We ran EAM (force field) on cubic AlMo3 [Fm-3m] and found that its longitudinal wave velocity of the polycrystalline aggregate is 5.818 km/s, its polycrystalline shear wave velocity is 3.057 km/s and its Debye temperature (elastic) is 401.8 K.